monoclinic hafnia (No. 14), hydrogen interstitial defect, +1 charge state, excluding phonon scattering by free carriers, isotropic average by PBEsol (partly with r²SCAN force constants) + T-matrix and Boltzmann transport (remark: the same calculation in r2SCAN missed its lab check on dopants that give free carriers; the defect's scattering is probably a little low; the host's anharmonic force constants fit less well than usual) -> threshold defect concentration (lowering the lattice thermal conductivity at 300 K by 10%) 2.4e+20 cm⁻³
3C-silicon carbide (No. 216), scandium dopant on a silicon site, defects of charge -1, ignoring scattering from mobile carriers by PBEsol (partly with r²SCAN force constants) + T-matrix and Boltzmann transport (remark: the same calculation in r2SCAN missed its lab check on dopants that give free carriers; the defect's scattering is probably a little low; may not be converged in the phonon mesh; from a small supercell, whose images affect the defect strongly) -> threshold defect concentration (lowering the lattice thermal conductivity at 300 K by 10%) 4.1e+18 cm⁻³, threshold defect concentration (lowering the lattice thermal conductivity at 300 K by 50%) 9.3e+19 cm⁻³
zincblende indium phosphide, calcium dopant on an indium site, defects of charge -1, ignoring scattering from mobile carriers by HSE06 (partly with r²SCAN force constants) + T-matrix and Boltzmann transport (remark: the same calculation in r2SCAN missed its lab check on dopants that give free carriers; the defect's scattering is probably a little low) -> threshold defect concentration (lowering the lattice thermal conductivity at 300 K by 10%) 1.8e+18 cm⁻³, threshold defect concentration (lowering the lattice thermal conductivity at 300 K by 50%) 3.2e+19 cm⁻³
indium gallium zinc oxide (No. 160), hafnium dopant on a zinc site, ordered host, defect charge +2, carrier scattering of phonons omitted, direction-averaged by r²SCAN + T-matrix and Boltzmann transport (remark: this method missed its lab check on dopants that give free carriers; the defect's scattering is probably a little low; the real, disordered material conducts heat much less well) -> threshold defect concentration (lowering the lattice thermal conductivity at 300 K by 10%) 3.3e+19 cm⁻³, threshold defect concentration (lowering the lattice thermal conductivity at 300 K by 50%) 6.6e+20 cm⁻³